Relaxed structures from a DFT study of the etch step *Mg + *OH + HF(g) + HF(g) → *Mg-F + HF(g) + H2O(g) (HF turning OH into H2O, with a second HF as the proton's relay) on hydroxylated MgO(111), with 13.1 bridging OH per nm²

They can include metastable forms, forms that only their symmetry keeps from distorting, and reference structures, such as a clean host or a free molecule. Many lattices were held, and may come from another functional. Learned potentials proposed many of the starting structures, and made any amorphous part.

A slab (2 F, 26 H, 36 Mg and 48 O atoms), relaxed in r2SCAN+rVV10 with the first 36 atoms held:
112
Lattice="10.2758 0 0 -5.1379 8.8991 0 0 0 27.5" pbc="T T F"
H 0.854 1.482 6
H 5.992 1.482 6
H 3.423 2.966 6
H 8.561 2.966 6
H 0.854 4.449 6
H 5.992 4.449 6
H -1.714 5.932 6
H 3.423 5.932 6
H 0.854 7.415 6
H 5.992 7.415 6
H -1.715 8.898 6
H 3.424 8.898 6
O 0.855 1.48 6.954
O 5.993 1.48 6.954
O 3.424 2.963 6.954
O 8.562 2.963 6.954
O 0.855 4.446 6.954
O 5.993 4.446 6.954
O -1.714 5.929 6.954
O 3.424 5.929 6.954
O 0.855 7.412 6.954
O 5.993 7.412 6.954
O -1.714 8.896 6.954
O 3.424 8.896 6.954
Mg 2.567 1.48 8.017
Mg 7.705 1.48 8.017
Mg -0.002 2.963 8.017
Mg 5.136 2.963 8.017
Mg 2.567 4.446 8.017
Mg 7.705 4.446 8.017
Mg -0.002 5.93 8.017
Mg 5.136 5.93 8.017
Mg -2.57 7.413 8.017
Mg 2.567 7.413 8.017
Mg -0.002 8.896 8.017
Mg 5.136 8.896 8.017
O 4.28 1.48 9.233
O 9.418 1.48 9.233
O 1.711 2.963 9.234
O 6.849 2.962 9.232
O -0.857 4.446 9.232
O 4.28 4.446 9.233
O 1.711 5.93 9.233
O 6.849 5.93 9.231
O -0.858 7.413 9.233
O 4.28 7.413 9.233
O -3.427 8.896 9.233
O 1.711 8.896 9.234
Mg 0.854 1.479 10.444
Mg 5.993 1.479 10.442
Mg 3.424 2.963 10.443
Mg 8.562 2.962 10.44
Mg 0.855 4.446 10.442
Mg 5.992 4.447 10.439
Mg -1.714 5.93 10.439
Mg 3.424 5.929 10.443
Mg 0.855 7.413 10.443
Mg 5.992 7.413 10.442
Mg -1.714 8.896 10.443
Mg 3.425 8.896 10.444
O 7.705 4.447 11.641
O 2.568 1.48 11.653
O 7.707 1.48 11.653
O -0.003 2.962 11.653
O 5.136 2.964 11.65
O 2.567 4.446 11.653
O -0.002 5.93 11.651
O 5.137 5.929 11.651
O -2.569 7.412 11.651
O 2.568 7.412 11.654
O -0.001 8.896 11.653
O 5.137 8.896 11.654
Mg 4.281 1.48 12.868
Mg 9.416 1.484 12.88
Mg 1.711 2.963 12.869
Mg 6.851 2.965 12.858
Mg -0.861 4.445 12.858
Mg 4.283 4.446 12.869
Mg 1.711 5.929 12.87
Mg 6.851 5.927 12.862
Mg -0.859 7.409 12.871
Mg 4.281 7.412 12.869
Mg -3.426 8.894 12.867
Mg 1.711 8.896 12.869
O 0.858 1.478 13.927
O 5.994 1.482 13.924
O 3.424 2.963 13.927
O 8.559 2.968 13.93
O 0.852 4.446 13.925
O 5.997 4.445 13.926
O -1.716 5.925 13.929
O 3.425 5.928 13.929
O 0.855 7.413 13.928
O 5.994 7.41 13.926
O -1.714 8.896 13.927
O 3.424 8.893 13.928
H 8.561 0.002 14.882
H 0.855 1.483 14.881
H 6.007 1.506 14.877
H 3.434 2.968 14.881
H 8.485 3.097 14.874
H 6.063 4.44 14.879
H 0.819 4.45 14.878
H -1.743 5.857 14.881
H 3.454 5.916 14.882
H -4.262 7.388 14.88
H 0.845 7.403 14.882
H -1.714 8.876 14.881
F -2.385 4.219 16.838
H -2.034 3.73 17.547
F -1.725 3.084 19.189
H 7.943 3.48 19.762

A slab (1 F, 23 H, 36 Mg and 47 O atoms), relaxed in r2SCAN+rVV10 with the first 36 atoms held:
107
Lattice="10.2758 0 0 -5.1379 8.8991 0 0 0 27.5" pbc="T T F"
H 0.854 1.482 6
H 5.992 1.482 6
H 3.423 2.966 6
H 8.561 2.966 6
H 0.854 4.449 6
H 5.992 4.449 6
H -1.714 5.932 6
H 3.423 5.932 6
H 0.854 7.415 6
H 5.992 7.415 6
H -1.715 8.898 6
H 3.424 8.898 6
O 0.855 1.48 6.954
O 5.993 1.48 6.954
O 3.424 2.963 6.954
O 8.562 2.963 6.954
O 0.855 4.446 6.954
O 5.993 4.446 6.954
O -1.714 5.929 6.954
O 3.424 5.929 6.954
O 0.855 7.412 6.954
O 5.993 7.412 6.954
O -1.714 8.896 6.954
O 3.424 8.896 6.954
Mg 2.567 1.48 8.017
Mg 7.705 1.48 8.017
Mg -0.002 2.963 8.017
Mg 5.136 2.963 8.017
Mg 2.567 4.446 8.017
Mg 7.705 4.446 8.017
Mg -0.002 5.93 8.017
Mg 5.136 5.93 8.017
Mg -2.57 7.413 8.017
Mg 2.567 7.413 8.017
Mg -0.002 8.896 8.017
Mg 5.136 8.896 8.017
O 4.28 1.48 9.233
O 9.418 1.479 9.23
O 1.712 2.963 9.233
O 6.848 2.963 9.23
O -0.858 4.447 9.23
O 4.28 4.446 9.234
O 1.712 5.93 9.233
O 6.849 5.93 9.233
O -0.858 7.413 9.233
O 4.28 7.412 9.234
O -3.426 8.896 9.234
O 1.711 8.895 9.233
Mg 0.857 1.479 10.44
Mg 5.991 1.478 10.44
Mg 3.424 2.963 10.445
Mg 8.562 2.963 10.431
Mg 0.857 4.447 10.44
Mg 5.99 4.448 10.44
Mg -1.714 5.932 10.44
Mg 3.424 5.929 10.447
Mg 0.855 7.412 10.445
Mg 5.993 7.413 10.445
Mg -1.714 8.896 10.447
Mg 3.424 8.893 10.44
O 7.707 1.482 11.644
O -0.004 2.963 11.643
O 5.137 2.963 11.65
O 7.707 4.444 11.644
O -0.002 5.929 11.649
O 5.136 8.896 11.649
O 2.567 1.48 11.655
O 2.567 4.446 11.656
O 5.137 5.929 11.655
O -2.57 7.412 11.655
O 2.568 7.413 11.656
O -0.001 8.897 11.655
Mg 9.415 1.485 12.844
Mg 6.856 2.963 12.845
Mg -0.861 4.44 12.845
Mg 1.708 0.002 12.877
Mg 4.287 1.48 12.877
Mg 1.714 2.963 12.868
Mg 4.287 4.446 12.878
Mg 1.708 5.924 12.877
Mg 6.848 5.932 12.868
Mg -0.86 7.407 12.876
Mg 4.277 7.418 12.877
Mg 1.71 8.893 12.868
O 8.562 0.022 13.921
O 0.833 1.493 13.921
O 6.016 1.492 13.921
O 3.426 2.962 13.929
F 8.562 2.963 13.872
O 0.833 4.433 13.921
O 6.016 4.433 13.922
O -1.714 5.904 13.922
O 3.425 5.929 13.93
O 0.854 7.411 13.929
O 5.993 7.414 13.929
O -1.714 8.895 13.931
H 8.56 0.08 14.875
H 0.777 1.517 14.874
H 6.061 1.523 14.875
H 3.417 2.961 14.884
H 0.778 4.406 14.874
H 6.065 4.401 14.875
H -1.712 5.848 14.875
H 3.423 5.934 14.885
H 0.848 7.419 14.884
H 5.992 7.407 14.884
H -1.718 8.894 14.885

A slab (2 F, 26 H, 36 Mg and 48 O atoms), relaxed in r2SCAN+rVV10 with the first 36 atoms held:
112
Lattice="10.2758 0 0 -5.1379 8.8991 0 0 0 27.5" pbc="T T F"
H 0.854 1.482 6
H 5.992 1.482 6
H 3.423 2.966 6
H 8.561 2.966 6
H 0.854 4.449 6
H 5.992 4.449 6
H -1.714 5.932 6
H 3.423 5.932 6
H 0.854 7.415 6
H 5.992 7.415 6
H -1.715 8.898 6
H 3.424 8.898 6
O 0.855 1.48 6.954
O 5.993 1.48 6.954
O 3.424 2.963 6.954
O 8.562 2.963 6.954
O 0.855 4.446 6.954
O 5.993 4.446 6.954
O -1.714 5.929 6.954
O 3.424 5.929 6.954
O 0.855 7.412 6.954
O 5.993 7.412 6.954
O -1.714 8.896 6.954
O 3.424 8.896 6.954
Mg 2.567 1.48 8.017
Mg 7.705 1.48 8.017
Mg -0.002 2.963 8.017
Mg 5.136 2.963 8.017
Mg 2.567 4.446 8.017
Mg 7.705 4.446 8.017
Mg -0.002 5.93 8.017
Mg 5.136 5.93 8.017
Mg -2.57 7.413 8.017
Mg 2.567 7.413 8.017
Mg -0.002 8.896 8.017
Mg 5.136 8.896 8.017
O 1.712 0 9.232
O 4.283 1.482 9.239
O 9.417 1.477 9.231
O 1.712 2.963 9.227
O 6.847 2.962 9.234
O -0.862 4.448 9.232
O 4.281 4.447 9.24
O 1.712 5.931 9.232
O 6.846 5.931 9.236
O -0.856 7.416 9.231
O 4.282 7.41 9.241
O 1.713 8.893 9.237
Mg 0.854 1.479 10.447
Mg 5.997 1.472 10.447
Mg 3.412 2.951 10.432
Mg 8.565 2.96 10.44
Mg 0.851 4.446 10.439
Mg 5.998 4.447 10.436
Mg -1.706 5.937 10.438
Mg 3.417 5.94 10.44
Mg -4.282 7.423 10.446
Mg 0.856 7.415 10.454
Mg -1.711 8.896 10.452
Mg 3.425 8.895 10.455
O 7.704 1.478 11.643
O -0.001 2.963 11.631
O 2.555 4.446 11.635
O 0.002 5.932 11.64
O -2.565 7.422 11.635
O 5.143 0.002 11.663
O 2.571 1.484 11.656
O 5.146 2.979 11.67
O 7.682 4.447 11.656
O 5.14 5.909 11.691
O 2.577 7.405 11.671
O 5.14 8.892 11.656
Mg 6.865 2.946 12.849
Mg 4.218 4.41 12.77
Mg -3.378 5.972 12.826
Mg 1.713 0.007 12.89
Mg 6.852 0.004 12.904
Mg -0.862 1.491 12.875
Mg 4.279 1.469 12.898
Mg 1.697 2.96 12.885
Mg -0.841 4.452 12.86
Mg 1.716 5.921 12.881
Mg -0.84 7.409 12.893
Mg 4.285 7.425 12.907
O 8.568 0.002 13.936
O 0.846 1.485 13.935
O 5.996 1.516 13.926
O 3.446 2.981 13.907
O 8.536 2.984 13.895
O 0.877 4.449 13.936
O -1.701 5.93 13.899
O -4.265 7.395 13.927
O 0.89 7.402 13.94
O -1.711 8.89 13.935
O 3.533 5.867 13.967
O 6.038 4.564 14.217
H 5.299 5.122 14.537
H -1.54 3.041 14.834
H -1.844 5.795 14.842
H 8.584 0.076 14.889
H 0.793 1.577 14.886
H 6.046 1.577 14.879
H 3.383 3.027 14.86
H 0.602 4.375 14.856
H 3.188 5.853 14.861
H -4.162 7.432 14.878
H 0.777 7.351 14.888
H -1.72 8.86 14.89
H 6.697 4.558 15.052
F 7.456 4.767 16.162
F -0.692 3.822 16.372
H -1.619 4.247 16.353

A slab (2 F, 26 H, 36 Mg and 48 O atoms), relaxed in r2SCAN+rVV10 with the first 36 atoms held:
112
Lattice="10.2758 0 0 -5.1379 8.8991 0 0 0 27.5" pbc="T T F"
H 0.854 1.482 6
H 5.992 1.482 6
H 3.423 2.966 6
H 8.561 2.966 6
H 0.854 4.449 6
H 5.992 4.449 6
H -1.714 5.932 6
H 3.423 5.932 6
H 0.854 7.415 6
H 5.992 7.415 6
H -1.715 8.898 6
H 3.424 8.898 6
O 0.855 1.48 6.954
O 5.993 1.48 6.954
O 3.424 2.963 6.954
O 8.562 2.963 6.954
O 0.855 4.446 6.954
O 5.993 4.446 6.954
O -1.714 5.929 6.954
O 3.424 5.929 6.954
O 0.855 7.412 6.954
O 5.993 7.412 6.954
O -1.714 8.896 6.954
O 3.424 8.896 6.954
Mg 2.567 1.48 8.017
Mg 7.705 1.48 8.017
Mg -0.002 2.963 8.017
Mg 5.136 2.963 8.017
Mg 2.567 4.446 8.017
Mg 7.705 4.446 8.017
Mg -0.002 5.93 8.017
Mg 5.136 5.93 8.017
Mg -2.57 7.413 8.017
Mg 2.567 7.413 8.017
Mg -0.002 8.896 8.017
Mg 5.136 8.896 8.017
O 4.281 1.479 9.234
O 9.42 1.479 9.229
O 1.713 2.963 9.232
O 6.849 2.966 9.23
O -0.857 4.449 9.232
O 4.279 4.446 9.232
O 1.709 5.929 9.233
O 6.848 5.932 9.233
O -0.859 7.412 9.234
O 4.278 7.413 9.234
O -3.426 8.895 9.235
O 1.712 8.895 9.229
Mg 3.418 0.005 10.441
Mg 8.568 0.001 10.442
Mg 5.994 1.485 10.441
Mg 8.562 2.958 10.44
Mg 0.859 4.439 10.438
Mg 5.988 4.441 10.442
Mg -1.719 5.931 10.431
Mg 3.428 5.926 10.443
Mg 0.86 7.412 10.427
Mg 5.99 7.417 10.447
Mg 0.854 1.481 10.453
Mg 3.422 2.962 10.452
O 7.708 1.484 11.635
O -0.001 2.966 11.638
O -2.565 4.459 11.648
O 5.134 5.927 11.648
O 0.008 8.885 11.644
O 2.568 1.478 11.657
O 5.138 2.96 11.651
O 2.565 4.447 11.651
O -0.008 5.937 11.661
O -2.569 7.41 11.665
O 2.556 7.41 11.65
O 5.136 8.894 11.658
Mg -0.865 4.439 12.824
Mg 6.83 5.902 12.836
Mg -0.841 7.435 12.81
Mg 1.724 8.897 12.83
Mg 1.708 0.014 12.897
Mg 4.279 1.482 12.883
Mg 9.407 1.484 12.896
Mg 6.847 2.943 12.893
Mg 1.698 2.978 12.893
Mg 4.283 4.439 12.895
Mg 1.742 5.924 12.851
Mg 4.293 7.417 12.883
O 5.991 1.44 13.908
O 0.848 1.492 13.934
O -1.711 2.994 13.909
O 3.413 2.958 13.929
O 6.006 4.443 13.919
O 0.819 4.499 13.919
O 3.434 5.936 13.921
O -4.233 7.39 13.942
O -1.704 8.858 13.931
O 3.412 8.881 13.914
O -1.711 5.998 14.077
O 0.833 7.369 14.066
H -2.193 6.695 14.547
H 0.436 6.678 14.615
H 8.361 0.013 14.856
H 3.592 0.08 14.867
H 6.112 1.32 14.853
H 0.805 1.497 14.89
H 3.439 2.979 14.884
H -1.652 3.106 14.86
H 0.662 4.38 14.859
H 6.07 4.428 14.873
H 3.341 5.971 14.872
H 5.837 7.412 14.876
H 1.256 8.126 15.235
H -1.341 5.24 15.251
F -1.051 4.739 16.07
F 1.539 8.627 16.054

A slab (2 F, 26 H, 36 Mg and 48 O atoms), relaxed in r2SCAN+rVV10 with the first 36 atoms held:
112
Lattice="10.2758 0 0 -5.1379 8.8991 0 0 0 27.5" pbc="T T F"
H 0.854 1.482 6
H 5.992 1.482 6
H 3.423 2.966 6
H 8.561 2.966 6
H 0.854 4.449 6
H 5.992 4.449 6
H -1.714 5.932 6
H 3.423 5.932 6
H 0.854 7.415 6
H 5.992 7.415 6
H -1.715 8.898 6
H 3.424 8.898 6
O 0.855 1.48 6.954
O 5.993 1.48 6.954
O 3.424 2.963 6.954
O 8.562 2.963 6.954
O 0.855 4.446 6.954
O 5.993 4.446 6.954
O -1.714 5.929 6.954
O 3.424 5.929 6.954
O 0.855 7.412 6.954
O 5.993 7.412 6.954
O -1.714 8.896 6.954
O 3.424 8.896 6.954
Mg 2.567 1.48 8.017
Mg 7.705 1.48 8.017
Mg -0.002 2.963 8.017
Mg 5.136 2.963 8.017
Mg 2.567 4.446 8.017
Mg 7.705 4.446 8.017
Mg -0.002 5.93 8.017
Mg 5.136 5.93 8.017
Mg -2.57 7.413 8.017
Mg 2.567 7.413 8.017
Mg -0.002 8.896 8.017
Mg 5.136 8.896 8.017
O -0.856 1.481 9.232
O 4.281 1.477 9.232
O 1.712 2.962 9.233
O 6.851 2.966 9.232
O -0.857 4.449 9.233
O 4.279 4.446 9.23
O 1.709 5.929 9.234
O 6.848 5.932 9.232
O -0.858 7.411 9.233
O 4.278 7.414 9.234
O -3.428 8.895 9.234
O 1.712 8.896 9.229
Mg 3.416 0.003 10.436
Mg 8.567 0.003 10.446
Mg 5.996 1.483 10.442
Mg 3.424 2.963 10.447
Mg 8.562 2.961 10.448
Mg 0.855 4.437 10.437
Mg 5.99 4.443 10.444
Mg -1.722 5.927 10.431
Mg 3.433 5.926 10.439
Mg 0.861 7.415 10.424
Mg 5.989 7.417 10.448
Mg 0.852 1.48 10.454
O 7.706 1.479 11.642
O 5.135 2.961 11.642
O 2.566 4.446 11.648
O 5.132 5.928 11.646
O 0.009 8.879 11.642
O 2.567 1.477 11.653
O -0.001 2.97 11.652
O -2.563 4.464 11.652
O -0.002 5.93 11.663
O -2.569 7.412 11.656
O 2.558 7.412 11.652
O 5.134 8.897 11.659
Mg 1.747 5.927 12.817
Mg -0.85 7.421 12.789
Mg 1.708 0.011 12.9
Mg 4.272 1.474 12.864
Mg 9.406 1.489 12.902
Mg 6.842 2.948 12.882
Mg 1.702 2.978 12.884
Mg 4.288 4.436 12.897
Mg -0.866 4.453 12.858
Mg 6.823 5.916 12.854
Mg 4.288 7.418 12.884
Mg 1.72 8.888 12.858
O 5.984 1.447 13.897
O 0.851 1.501 13.934
O -1.712 2.993 13.912
O 3.411 2.95 13.925
O 5.997 4.439 13.922
O 0.831 4.523 13.939
O 3.413 5.936 13.913
O -4.269 7.406 13.93
O -1.707 8.836 13.935
O 3.406 8.886 13.926
O -1.764 5.968 14.074
O 0.783 7.383 14.06
H 0.651 6.581 14.585
H -1.945 6.78 14.571
H 8.452 0.015 14.878
H 3.677 0.08 14.854
H 5.947 1.37 14.853
H 0.853 1.457 14.889
H 3.488 2.943 14.878
H 8.461 3.102 14.861
H 0.786 4.31 14.872
H 6.165 4.422 14.867
H 3.399 5.937 14.868
H 5.933 7.372 14.883
H -2.026 5.129 15.248
H 0.515 8.229 15.22
F -2.259 4.622 16.076
F 0.27 8.731 16.05

A slab (2 F, 26 H, 36 Mg and 48 O atoms), relaxed in r2SCAN+rVV10 with the first 36 atoms held:
112
Lattice="10.2758 0 0 -5.1379 8.8991 0 0 0 27.5" pbc="T T F"
H 0.854 1.482 6
H 5.992 1.482 6
H 3.423 2.966 6
H 8.561 2.966 6
H 0.854 4.449 6
H 5.992 4.449 6
H -1.714 5.932 6
H 3.423 5.932 6
H 0.854 7.415 6
H 5.992 7.415 6
H -1.715 8.898 6
H 3.424 8.898 6
O 0.855 1.48 6.954
O 5.993 1.48 6.954
O 3.424 2.963 6.954
O 8.562 2.963 6.954
O 0.855 4.446 6.954
O 5.993 4.446 6.954
O -1.714 5.929 6.954
O 3.424 5.929 6.954
O 0.855 7.412 6.954
O 5.993 7.412 6.954
O -1.714 8.896 6.954
O 3.424 8.896 6.954
Mg 2.567 1.48 8.017
Mg 7.705 1.48 8.017
Mg -0.002 2.963 8.017
Mg 5.136 2.963 8.017
Mg 2.567 4.446 8.017
Mg 7.705 4.446 8.017
Mg -0.002 5.93 8.017
Mg 5.136 5.93 8.017
Mg -2.57 7.413 8.017
Mg 2.567 7.413 8.017
Mg -0.002 8.896 8.017
Mg 5.136 8.896 8.017
O 4.282 1.477 9.233
O 9.418 1.479 9.23
O 1.712 2.962 9.228
O 6.85 2.965 9.228
O 4.28 4.448 9.23
O -0.856 4.45 9.233
O 1.712 5.932 9.235
O 6.847 5.931 9.232
O -0.857 7.413 9.232
O 4.275 7.413 9.239
O -3.429 8.894 9.233
O 1.712 8.894 9.235
Mg 0.855 1.477 10.447
Mg 5.992 1.49 10.434
Mg 3.423 2.963 10.441
Mg 8.561 2.964 10.441
Mg 0.854 4.436 10.434
Mg 5.993 4.45 10.447
Mg -1.719 5.93 10.442
Mg 3.429 5.928 10.443
Mg 0.855 7.413 10.435
Mg -1.72 8.895 10.442
Mg 3.429 8.897 10.443
Mg 5.993 7.413 10.453
O 2.568 1.476 11.647
O 7.705 1.485 11.636
O -0.003 2.96 11.639
O 5.134 2.967 11.639
O 2.568 4.442 11.637
O -2.57 4.451 11.647
O -2.567 7.412 11.648
O 0.008 5.947 11.657
O 5.132 5.933 11.659
O 2.551 7.413 11.687
O 0.007 8.879 11.657
O 5.132 8.892 11.659
Mg 6.84 0.048 12.82
Mg 1.702 5.879 12.822
Mg -0.864 7.413 12.849
Mg 4.275 1.491 12.865
Mg 9.413 1.474 12.87
Mg 1.704 2.951 12.879
Mg 6.842 2.976 12.879
Mg -0.862 4.434 12.865
Mg 4.276 4.451 12.871
Mg -3.412 5.933 12.892
Mg 4.292 7.412 12.896
Mg -3.413 8.893 12.892
O 0.842 1.465 13.928
O 5.99 1.489 13.893
O 3.42 2.971 13.921
O 8.558 2.953 13.921
O 0.853 4.437 13.893
O 5.982 4.461 13.929
O -1.678 5.941 13.917
O 3.373 5.954 13.94
O -4.279 7.413 13.934
O -1.679 8.883 13.917
O 3.37 8.87 13.941
O 0.923 7.413 14.229
H 1.861 7.419 14.496
H 5.908 1.406 14.845
H 0.77 4.522 14.845
H 3.55 0.019 14.871
H 8.578 0.167 14.875
H 0.881 1.519 14.882
H 3.434 2.917 14.875
H -1.704 3.01 14.875
H 6.023 4.412 14.882
H 3.442 5.767 14.876
H -1.587 5.907 14.871
H -4.221 7.413 14.888
H 0.438 6.459 15.359
H 0.432 8.366 15.359
F 5.322 0.022 16.126
F 0.188 5.904 16.125

A slab (1 F, 23 H, 36 Mg and 47 O atoms), relaxed in r2SCAN+rVV10 with the first 36 atoms held:
107
Lattice="10.2758 0 0 -5.1379 8.8991 0 0 0 27.5" pbc="T T F"
H 0.854 1.482 6
H 5.992 1.482 6
H 3.423 2.966 6
H 8.561 2.966 6
H 0.854 4.449 6
H 5.992 4.449 6
H -1.714 5.932 6
H 3.423 5.932 6
H 0.854 7.415 6
H 5.992 7.415 6
H -1.715 8.898 6
H 3.424 8.898 6
O 0.855 1.48 6.954
O 5.993 1.48 6.954
O 3.424 2.963 6.954
O 8.562 2.963 6.954
O 0.855 4.446 6.954
O 5.993 4.446 6.954
O -1.714 5.929 6.954
O 3.424 5.929 6.954
O 0.855 7.412 6.954
O 5.993 7.412 6.954
O -1.714 8.896 6.954
O 3.424 8.896 6.954
Mg 2.567 1.48 8.017
Mg 7.705 1.48 8.017
Mg -0.002 2.963 8.017
Mg 5.136 2.963 8.017
Mg 2.567 4.446 8.017
Mg 7.705 4.446 8.017
Mg -0.002 5.93 8.017
Mg 5.136 5.93 8.017
Mg -2.57 7.413 8.017
Mg 2.567 7.413 8.017
Mg -0.002 8.896 8.017
Mg 5.136 8.896 8.017
O 1.713 0.001 9.232
O 4.285 1.488 9.243
O 9.419 1.472 9.225
O 1.711 2.962 9.224
O 6.845 2.961 9.235
O -0.867 4.446 9.227
O 4.282 4.446 9.242
O 1.711 5.931 9.224
O 6.846 5.932 9.235
O -0.857 7.421 9.225
O 4.285 7.405 9.243
O 1.713 8.892 9.233
Mg 5.995 1.461 10.441
Mg -1.7 2.95 10.423
Mg 3.404 2.951 10.435
Mg 0.848 4.446 10.439
Mg 5.993 4.446 10.436
Mg -1.7 5.943 10.423
Mg 3.405 5.941 10.435
Mg -4.281 7.432 10.441
Mg 3.43 0.004 10.46
Mg 0.854 1.478 10.457
Mg 0.854 7.414 10.456
Mg 3.43 8.889 10.461
O 7.718 1.461 11.625
O -0.011 2.957 11.62
O 2.544 4.446 11.615
O -0.011 5.936 11.619
O -2.558 7.432 11.624
O 5.145 0.008 11.667
O 2.573 1.491 11.665
O 5.158 2.998 11.703
O 7.661 4.447 11.651
O 5.157 5.895 11.702
O 2.573 7.401 11.665
O 5.145 8.885 11.667
Mg 6.932 2.874 12.777
Mg -0.85 4.447 12.841
Mg 4.161 4.446 12.757
Mg -3.343 6.019 12.776
Mg 1.704 0.009 12.91
Mg -0.858 1.506 12.915
Mg 4.278 1.475 12.922
Mg 1.688 2.975 12.901
Mg 1.688 5.919 12.899
Mg -0.858 7.387 12.913
Mg 4.278 7.418 12.922
Mg 1.704 8.884 12.909
O 8.558 0.004 13.933
O 0.856 1.485 13.947
O 6.007 1.551 13.92
O 3.48 3.012 13.92
O 8.505 2.998 13.914
O 0.86 4.447 13.918
O -1.77 5.896 13.913
O 3.479 5.881 13.92
O 6.006 7.342 13.92
O 0.856 7.408 13.947
O -1.717 8.889 13.934
H -1.525 3.38 14.798
H 0.4 4.448 14.798
H -1.525 5.515 14.798
H 8.562 0.077 14.887
H 0.765 1.641 14.887
H 6.151 1.564 14.866
H 3.323 3.078 14.861
H 3.319 5.808 14.86
H 0.769 7.249 14.887
H -4.126 7.328 14.866
H -1.708 8.806 14.886
F -0.852 4.45 15.832
